First-principles data

RPBE//r2SCAN+rVV10 predicts that the reaction Zr(Me2amd)2* + H(Me2amd)(g) → Zr(Me2amd)3* + H* (on O) (Me2amd = N,N'-dimethylacetamidinate) at a top Zr atom (originally bonded to 6 O) on clean monoclinic ZrO₂(1̄11) surface (1.33 nm² slab cell) (remark: not checked against measurements; a state may be metastable; crowded by its periodic images; the last uptake includes an O atom's return to its site) has a ligand uptake energy (negative = exothermic) of 0.43 eV.
ωB97M-V//r2SCAN+rVV10 predicts that the reaction Y* + F* + HCOOH(g) → Y(HCOO)* + HF(g) at a top Y atom (originally bonded to 3 O and 3 F) on fluorinated bixbyite Y2O3(111), with 3.1 F per nm² (1.94 nm² cell) (remark: not checked against measurements; a state may be metastable) has a ligand uptake energy (negative = exothermic) of 0.15 eV.
ωB97M-V//r2SCAN+rVV10 predicts that the reaction AlCl2* + F* + HCl(g) → AlCl3* + HF(g) at a top Al atom (originally bonded to 5 F) on (112̄0) facet of α-AlF₃ (1.39 nm² slab cell) (remark: not checked against measurements; a state may be metastable) has a ligand uptake energy (negative = exothermic) of 0.96 eV.
HSE06-D3(BJ)//r2SCAN+rVV10 gives the reaction Hf(tfac)2* + Htfac(g) → Hf(tfac)3* + H* (on O) (tfac = trifluoroacetylacetonate) at a top Hf atom (originally bonded to 5 O) on bare amorphous HfO2 (1.19 nm² cell) (remark: not checked against measurements; a state may be metastable; crowded by its periodic images; one patch of a glass that a learned potential made) a ligand uptake energy (negative = exothermic) of -0.75 eV.
HSE06-D3(BJ)//r2SCAN+rVV10 predicts that the reaction Sn(CH3COO)3* + CH3COOH(g) → Sn(CH3COO)4* + H* (on O) at a top Sn atom (originally bonded to 5 O) on bare rutile-phase SnO₂(110) slab (1.29 nm² slab cell) (remark: not checked against measurements; a state may be metastable; crowded by its periodic images; sensitive to the slab's thickness) has a ligand uptake energy (negative = exothermic) of -0.60 eV.
r2SCAN+rVV10 predicts that the reaction Zn* + NH3(g) → Zn(NH3)* at a top Zn atom (originally bonded to 5 F) on ZnF2(110) (1.65 nm² cell) (remark: not checked against measurements) has a ligand uptake energy (negative = exothermic) of -1.64 eV.
RPBE//r2SCAN+rVV10 predicts that the reaction Si* + F* + NH3(g) → Si(NH2)* + HF(g) at a top Si atom (originally bonded to 3 O and 1 F) on alpha-cristobalite SiO₂ (101) surface bearing 4.9 F per square nanometre (1.63 nm² slab cell) (remark: not checked against measurements) has a ligand uptake energy (negative = exothermic) of 0.79 eV.
HSE06-D3(BJ)//r2SCAN+rVV10 gives the reaction Hf(Me2amd)2* + F* + H(Me2amd)(g) → Hf(Me2amd)3* + HF(g) (Me2amd = N,N'-dimethylacetamidinate) at a top Hf atom (originally bonded to 6 F) on HfF₄(100) slab (1.52 nm² slab cell) (remark: not checked against measurements; a state may be metastable) a ligand uptake energy (negative = exothermic) of 0.82 eV.
ωB97M-V//r2SCAN+rVV10 gives the reaction HfBr* + F* + SiBr4(g) → HfBr2* + SiFBr3(g) at the added Hf atom (originally bonded to 6 F) on HfF₄(100) with one added HfF₄ unit (1.52 nm² slab cell) (remark: not checked against measurements) a ligand uptake energy (negative = exothermic) of -0.27 eV.
ωB97M-V//r2SCAN+rVV10 predicts that the reaction La* + F* + Si(CH3)3(OCH3)(g) → La(OCH3)* + SiF(CH3)3(g) at a top La atom (originally bonded to 9 F) on LaF₃(0001) slab (1.33 nm² slab cell) (remark: not checked against measurements) has a ligand uptake energy (negative = exothermic) of 0.00 eV.
rev-vdW-DF2//r2SCAN+rVV10 predicts that the reaction In* + Hdmae(g) → In(dmae)* + H* (on O) (dmae = 2-dimethylaminoethoxide) at a top In atom (originally bonded to 5 O) on clean In₂O₃(111), bixbyite (D5_3) structure (1.78 nm² slab cell) (remark: not checked against measurements) has a ligand uptake energy (negative = exothermic) of -2.05 eV.
HSE06-D3(BJ)//r2SCAN+rVV10 predicts that the reaction Li* + F* + HCOOH(g) → Li(HCOO)* + HF(g) at a top Li atom (originally bonded to 5 F) on LiF(100) (1.18 nm² cell) (remark: not checked against measurements) has a ligand uptake energy (negative = exothermic) of 0.49 eV.
RPBE//r2SCAN+rVV10 predicts that the reaction Al(py)* + pyridine(g) → Al(py)2* (py = pyridine) at a top Al atom (originally bonded to 4 F and 2 O) on amorphous AlOF model (with surface reconstruction, 1.39 nm² surface cell) (remark: not checked against measurements; a state may be metastable; crowded by its periodic images; one site of one small amorphous model) has a ligand uptake energy (negative = exothermic) of 0.59 eV.
RPBE//r2SCAN+rVV10 gives the reaction Ga* + F* + CH4(g) → Ga(CH3)* + HF(g) at a top Ga atom (originally bonded to 5 F) on 5-coordinated surface site of GaF₃ (011̄2) (2.01 nm² slab cell) (remark: not checked against measurements; a state may be metastable) a ligand uptake energy (negative = exothermic) of 1.68 eV.
HSE06-D3(BJ)//r2SCAN+rVV10 predicts that the reaction InBr2* + F* + SiBr4(g) → InBr3* + SiFBr3(g) at a top In atom (originally bonded to 6 F) on InF3(01-12) (1.17 nm² cell) (remark: not checked against measurements; a state may be metastable) has a ligand uptake energy (negative = exothermic) of -0.57 eV.
rev-vdW-DF2//r2SCAN+rVV10 gives the reaction GaCl3(py)* + pyridine(g) → GaCl3(py)2* (py = pyridine) at a top Ga atom (originally bonded to 3 O) on bare beta-Ga₂O₃(010) (1.37 nm² slab cell) (remark: not checked against measurements; a state may be metastable; crowded by its periodic images; the surface is metastable, as it has a lower form) a ligand uptake energy (negative = exothermic) of -0.45 eV.
ωB97M-V//r2SCAN+rVV10 predicts that the reaction AlBr* + F* + SiBr4(g) → AlBr2* + SiFBr3(g) at a top Al atom (originally bonded to 3 O and 3 F) on α-Al₂O₃(0001) slab with a fluorinated surface holding 15.3 F per nm² (1.37 nm² slab cell) (remark: not checked against measurements; a state may be metastable) has a ligand uptake energy (negative = exothermic) of 1.14 eV.
HSE06-D3(BJ)//r2SCAN+rVV10 gives the reaction Zr* + pyridine(g) → Zr(py)* (py = pyridine) at a top Zr atom (originally bonded to already come out onto the surface, 6.4 Å from its site, and has 6 F) on fluorinated monoclinic ZrO2(-111), with 18.0 F per nm² (in a rebuilt form of the surface, 1.33 nm² cell) (remark: not checked against measurements; includes a rearrangement of the surface; the surface has many rebuilt forms, and lower ones may exist; the surface is metastable, as it has a lower form) a ligand uptake energy (negative = exothermic) of -1.80 eV.
RPBE//r2SCAN+rVV10 gives the reaction Mg* + iPrOH(g) → Mg(OiPr)* + H* (on O) at a top Mg atom (originally bonded to 5 O) on MgO(100) at zero adsorbate coverage (1.41 nm² slab cell) (remark: not checked against measurements; a state may be metastable) a ligand uptake energy (negative = exothermic) of 0.94 eV.
RPBE//r2SCAN+rVV10 gives the reaction Cu* + I* + HNMe2(g) → Cu(NMe2)* + HI(g) at a top Cu atom (originally bonded to 3 I) on CuI(110) slab (1.52 nm² slab cell) (remark: not checked against measurements; includes a rearrangement of the surface) a ligand uptake energy (negative = exothermic) of 1.77 eV.
HSE06-D3(BJ)//r2SCAN+rVV10 predicts that the reaction Ni* + PEt3(g) → Ni(PEt3)* at the added Ni atom (originally bonded to 4 Cl) on NiCl₂(101̄4) with one added NiCl₂ unit (1.44 nm² slab cell) (remark: not checked against measurements; another spin state is close in energy) has a ligand uptake energy (negative = exothermic) of -2.48 eV.
rev-vdW-DF2//r2SCAN+rVV10 predicts that the reaction Sc(acac)2* + F* + Sn(acac)2(g) → Sc(acac)3* + SnF(acac)(g) at a top Sc atom (originally bonded to 6 F) on ScF₃ (100) facet at its site of sixfold coordination (1.62 nm² slab cell) (remark: not checked against measurements; a state may be metastable; crowded by its periodic images) has a ligand uptake energy (negative = exothermic) of 1.06 eV.
rev-vdW-DF2//r2SCAN+rVV10 predicts that the reaction HfBr* + F* + HBr(g) → HfBr2* + HF(g) at a top Hf atom (originally bonded to 6 F) on amorphous HfOF₂ model (1.39 nm² slab cell) (remark: not checked against measurements; one site of one small amorphous model) has a ligand uptake energy (negative = exothermic) of 0.24 eV.
RPBE//r2SCAN+rVV10 predicts that the reaction Ti(hfac)* + Hhfac(g) → Ti(hfac)2* + H* (on O) at a top Ti atom (originally bonded to 5 O) on bare anatase TiO2(101) (1.55 nm² cell) (remark: not checked against measurements; a state may be metastable; crowded by its periodic images) has a ligand uptake energy (negative = exothermic) of 1.71 eV.
rev-vdW-DF2//r2SCAN+rVV10 gives the reaction Zr(py)* + pyridine(g) → Zr(py)2* (py = pyridine) at a top Zr atom (originally bonded to 6 F) on β-ZrF4(-111) (1.80 nm² cell) (remark: not checked against measurements; a state may be metastable) a ligand uptake energy (negative = exothermic) of -0.90 eV.
r2SCAN+rVV10 predicts that the reaction Zn* + Hdmae(g) → Zn(dmae)* + H* (on O) (dmae = 2-dimethylaminoethoxide) at a top Zn atom (originally bonded to 3 O) on bare wurtzite ZnO(10-10) (1.34 nm² cell) (remark: not checked against measurements) has a ligand uptake energy (negative = exothermic) of -2.39 eV.
r2SCAN+rVV10 gives the reaction Fe* + Cl* + Hacac(g) → Fe(acac)* + HCl(g) at a top Fe atom (originally bonded to 5 Cl) on FeCl2(10-14) (1.50 nm² cell) (remark: not checked against measurements) a ligand uptake energy (negative = exothermic) of 0.05 eV.
r2SCAN+rVV10 gives the reaction La* + Cl* + Hhfac(g) → La(hfac)* + HCl(g) at a top La atom (originally bonded to 8 Cl) on LaCl3(10-10) (1.96 nm² cell) (remark: not checked against measurements) a ligand uptake energy (negative = exothermic) of -0.20 eV.
r2SCAN+rVV10 gives the reaction Ir(acac)2* + Hacac(g) → Ir(acac)3* + 0.5 H2(g) at the added Ir atom (originally bonded to 3 Ir) on Ir(111) with one atom added on the surface (1.59 nm² slab cell) (remark: not checked against measurements; a state may be metastable) a ligand uptake energy (negative = exothermic) of -1.28 eV.
RPBE//r2SCAN+rVV10 gives the reaction Co(CO)* + CO(g) → Co(CO)2* at the added Co atom (originally bonded to 3 Co) on Co(0001) with one atom added on the surface (1.31 nm² slab cell) (remark: not checked against measurements; a state may be metastable) a ligand uptake energy (negative = exothermic) of -1.30 eV.
r2SCAN+rVV10 predicts that the reaction CuH* + Cl* + H2(g) → CuH2* + HCl(g) at a top Cu atom (originally bonded to 4 Cl) on CuCl2(001) (1.67 nm² cell) (remark: not checked against measurements; a lower magnetic state may exist; a state may be metastable; an electron also moves, which the equation doesn't show; electrons also move or pair; includes a rearrangement of the surface) has a ligand uptake energy (negative = exothermic) of 0.31 eV.
RPBE//r2SCAN+rVV10 predicts that the reaction Ni* + Hacac(g) → Ni(acac)* + H* (on O) at a top Ni atom (originally bonded to 5 O) on NiO(100) at zero adsorbate coverage (1.38 nm² slab cell) (remark: not checked against measurements) has a ligand uptake energy (negative = exothermic) of 0.30 eV.